Calculated properties

When a Zr atom (in a molecule with no bond to the surface; bonded to 4 N) of intact adsorbed Zr(NEtMe)4 on (0001) surface of β-Si3N4 with NH2 and NH coverages of 6.0 and 6.0 nm⁻² (coverage 0.67 × 10¹⁴ cm⁻²) is calculated with r2SCAN+rVV10, the d_min(Zr–N) is 2.06 Å, the d_max(Zr–N) is 2.08 Å and the vertical distance above the highest heavy atom of the adsorbate-free surface is 3.7 Å. When an O atom (bonded to 3 In and 1 Zn; 3.70 Å from the defect) at interstitial H (charge +1; as a hydroxyl; nearest metals Zn at 2.4 Å, In at 2.5 Å, In at 2.6 Å, In at 2.7 Å and Zn at 2.8 Å) in amorphous ternary oxide containing indium and zinc in a mole ratio of 2 to 1 is calculated with HSE06 on r2SCAN geometries (remark: such values missed their lab check; a learned potential made the glass), the nuclear quadrupole coupling constant C_Q of ¹⁷O is -2.33 MHz. When WS2 in P6_3/mmc (2H polytype, [10-10] uniaxial tension, all other stress components zero) is calculated with HSE06 on r2SCAN+rVV10 geometries (remark: the same calculation in r2SCAN+rVV10 missed its lab check), the intrinsic tensile strength (estimate at the r2SCAN+rVV10 peak-stress strain) is 29.5 GPa. When hydrated F⁻ and NH4⁺ cleaving the Ge-Ge bond of GeH(OH)2-GeH3, a cluster model of Ge (direct mechanism with no adduct intermediate, 3 additional explicit waters, preformed etchant complex at 1 mol/L) is calculated with ωB97M-V/SMD//B3LYP-D4 (remark: this method missed its lab check), the ΔG of the reactant complex vs. separated reactants (25 °C) is 21.2 kJ mol⁻¹, the G(TS1) − G(separated reactants) for Ge-F formation and Ge-Ge cleavage at 25 °C is 114.8 kJ mol⁻¹, the Gibbs free energy of the intermediate (bond cleaved, new group on the central atom) relative to the separated reactants at 25 °C is 107.8 kJ mol⁻¹, the relative Gibbs energy of TS2 (hydrogen transfer, 25 °C, separated reactants as zero) is 125.0 kJ mol⁻¹ and the Gibbs free energy of the product complex relative to the separated reactants at 25 °C is 17.6 kJ mol⁻¹. When a Si vacancy near the interface of SiO2 on 4H-SiC(11-20) (0.7 Å into the 4H-SiC from interface 2, at a site bonded to 3 C + 1 O) is calculated with HSE06 (remark: one site in one model; the defect moves or rebonds away from this site; includes a wider rearrangement of the stack; its rebonding leaves an atom further out short of a bond; this method missed its lab check), the +1/-1 trap level above the valence band edge of 4H-SiC is 2.31 eV, the +1/-1 defect level measured down from the conduction-band bottom of 4H-SiC is 0.83 eV, the Et − Ev (+1/-1), a-SiO2 is 4.42 eV, the trap level (+1/-1) below EC of a-SiO2 is 3.06 eV, the -1/-2 trap level above the valence band edge of 4H-SiC is 2.66 eV and the -1/-2 defect level measured down from the conduction-band bottom of 4H-SiC is 0.47 eV. We ran r2SCAN+rVV10 on a surface O atom (bonded to 2 Hf, and to Sn of the adsorbate; 0.6 Å below the adsorbate-free surface's top heavy atom) beside the adsorbed product of the step O-H* + O-Sn(NMe2)3* → (O)2Sn(NMe2)2* + HNMe2 (earlier: Sn(NMe2)4 binds at O-H and loses NMe2 as HNMe2) on hydroxylated m-HfO2(-111) with terminal and bridging OH coverages of 2.3 and 2.3 nm⁻² (coverage 0.76 × 10¹⁴ cm⁻²) (remark: the product may have lower forms) and found that its d_min(O–Hf) is 2.16 Å, its d_max(O–Hf) is 2.17 Å and its bond length between surface O and adsorbate Sn is 2.01 Å. When gaseous CoHCl2 (name: dichlorohydridocobalt) is calculated with G0W0@ωB97X-D3(BJ)//ωB97X-D3(BJ) (remark: not checked against measurements), the binding energy of occupied level 13 counted down from the HOMO, degenerate levels counted once is 14.5 eV, the binding energy of occupied level 14 counted down from the HOMO, degenerate levels counted once is 14.8 eV, the binding energy of occupied level 15 counted down from the HOMO, degenerate levels counted once is 14.8 eV, the binding energy of occupied level 16 counted down from the HOMO, degenerate levels counted once is 14.8 eV, the binding energy of occupied level 17 counted down from the HOMO, degenerate levels counted once is 15.2 eV and the binding energy of occupied level 18 counted down from the HOMO, degenerate levels counted once is 24.8 eV. We ran PBE0-D3(BJ)//ωB97X-D3(BJ) on the gas-phase dissociative ionization e⁻ + HfCl3(SMe) → HfCl3 + SMe⁺ (rearranged) + 2 e⁻ (remark: not checked against measurements) and found that its 0 K thermochemical limit for the reaction is 11.82 eV.